Calculated properties

Formula, Symmetry, System, Method, Remark, Result
otherwise clean Si(001)-2×1 with one P atom in the nearest top site of the same kind that isn't bonded to the site, -, "reaction BH2* → BH* + H* (decomposition of an adsorbed fragment; the group's H moves to a surface Si atom that is three or more bonds from its site, and its B atom bonds to a surface Si atom that is two bonds from its site) at the two atoms of one dimer (Si-BH2 and Si-H), 2.36 nm² supercell", r²SCAN+rVV10, a bare dimer is flat rather than buckled in some state; the surface rearranged as it relaxed, zero-point correction to the reaction energy 0.01 eV
"heavily antimony-doped 3C-SiC (F-43m, doping concentration 1.8×10²¹ cm⁻³, 3.7% C-site substitution)", -, "non-SOC calculation, ordered array of neutral impurities, host at its undoped r2SCAN lattice constants", LAK on r²SCAN geometries, not checked against measurements, number of free electrons per dopant 1
TiSi, Pnma, "free-standing 0.91 nm thick (010) film, 5 atomic layers", r²SCAN, this method missed its lab check on elements' work functions, work function 3.93 eV
amorphous In-Ga-Zn oxide (In:Ga:Zn = 3:1:2), -, "O atom (bonded to 2 In and 1 Ga; 3.00 Å from the defect) at interstitial H (charge +1; as a hydroxyl; nearest metals Zn at 2.3 Å, Zn at 2.3 Å, In at 2.6 Å, In at 2.9 Å and In at 3.0 Å)", LAK on r²SCAN geometries, such values missed their lab check; a learned potential made the glass, quadrupole coupling C_Q of ¹⁷O 4.65 MHz
low-density amorphous structure of InGaZnO4 at 5.53 grams per cubic centimetre, -, "In atom (bonded to 5 O; 2.64 Å from the defect) at interstitial H (charge -1; as a hydroxyl; nearest metals Zn at 2.4 Å, In at 2.5 Å, In at 2.5 Å, In at 2.6 Å and Ga at 2.9 Å)", HSE06 on r²SCAN geometries, "such values missed their lab check, which had only other elements; a learned potential made the glass; it may ionize in a larger cell; metals trap two of the electrons, and in HSE06 such forms are almost never as stable as charge +1", quadrupole coupling C_Q of ¹¹⁵In 361 MHz
"clean W(110) vs. a-Si3N4, σ(NH2) = 4.3 nm⁻², σ(NH) = 4.3 nm⁻²", -, "initial uptake of tetrakis(tert-butoxo)hafnium after the inhibitor butanal (100 Pa; a layer with a one-molecule gap in each cell wherever it stays), precursor gas at 10 Pa", transition-state theory on rev-vdW-DF2//r²SCAN+rVV10 (no better than guessing on published processes), "this method missed its lab check on sticking probabilities; first steps on ideal surfaces, not a film's selectivity; one patch of a glass that a learned potential made; the slab has a lower form; this approach missed its lab check on selectivity; uptake on W(110) may be too high", log10 of the uptake rate on W(110) over that on Si3N4 (150 °C) -7.3; log10 of the uptake rate on W(110) over that on Si3N4 (250 °C) -6.0; log10 of the uptake rate on W(110) over that on Si3N4 (350 °C) -5.1
Cu(111) (clean surface), -, "reaction MoCl5 → MoCl4* + Cl* at a full inhibitor layer of pyridine (bound by pyridine → C5H4N* + ½ H2; 4.7 per nm²), 1.48 nm² supercell, gas pressure 10 Pa", transition-state theory on r²SCAN+rVV10, "not checked against measurements; each molecule is taken to wait as the bound ion; from a constrained structure, not a true saddle; the adsorbed precursor is ionized, so this holds only at about one per cell; the inhibitors move aside, over an unknown barrier; the top may be a constrained point on the way into the layer; with estimated vibrations", "Arrhenius activation energy of the reaction from the adsorbed state (400 °C) 1.07 eV; log10 of the prefactor of the reaction from the adsorbed state in s⁻¹ (400 °C) 12.4; log10 of the rate constant of the reaction from the adsorbed state in s⁻¹ (400 °C) 4.4; log10 of the forward rate per site in s⁻¹, ignoring the reverse reaction (400 °C) 3.9"
pseudomorphic Co on Au(100), -, 3 monolayers, r²SCAN+rVV10, -, work function 4.03 eV; shortest distance from the first layer to substrate Au 2.67 Å; Bader charge per atom of the first layer 0.25 e; magnitude of the top layer's Hirshfeld spin moment per atom 1.98 μB; top layer's d-band centre relative to the Fermi level -1.63 eV
lead-doped TiO2 anatase (1 Pb in place of titanium and 1 vacant oxygen site in 8 formula units), -, "lowest-energy config. found, stress = 0, SG Cm", r²SCAN+rVV10, not checked against measurements; the anatase cell is partly reconstructed, mean bond length of Ti 1.905 Å; shortest bond of Ti 1.780 Å; effective coordination number of Ti 5.2; largest displacement of Ti from its ideal site 0.63 Å; mean bond length of Pb 2.445 Å; shortest bond of Pb 2.348 Å
carbon (C), No. 227, "coherent twin boundary with (111) as the twin plane, compressed by 3% perpendicular to the plane, with the work term for that constant stress included", LDA on r²SCAN geometries, not checked against measurements, fault energy 233 mJ/m²
wurtzite zinc(II) oxide, -, "Mg at the Zn position paired with a Zn vacancy defect (Mg_Zn–Vac_Zn), charge +1, spin 3/2, about Cs symmetry, nucleus: O with 3 Zn at 2.00 to 2.01 Å, with the most spin, mean of 2 alike", HSE06, -, isotropic ¹⁷O hyperfine coupling a -17.7 MHz; axial ¹⁷O hyperfine coupling b (A∥ = a + 2b) -41.2 MHz; quadrupole coupling eQVzz/h of ¹⁷O -13.1 MHz; field-gradient asymmetry η 0.00; net spin on the atom (in its Voronoi cell) 0.843 electrons; net s spin on the atom (in its PAW sphere) 0.013 electrons
gaseous Si(iPr)F3, -, name: trifluoro(isopropyl)silane, ωB97M-V//ωB97X-D3(BJ), the ion is at best metastable; a dipole-bound anion wouldn't show in this basis, adiabatic electron affinity -0.88 eV